Within DFT (PBEsol), silver atoms randomly occupying cobalt lattice sites in cubic cobalt disilicide in Fm-3m (concentration 17% on the cobalt sublattice, 5.8 per 100 sites overall) is found to have a d_min(Ag–Ag) of 3.72 Å, a shortest Ag–Co distance of 3.69 Å, a shortest Ag–Si distance of 2.43 Å, a d_min(Co–Co) of 3.63 Å, a shortest Co–Si distance of 2.19 Å and a d_min(Si–Si) of 2.45 Å.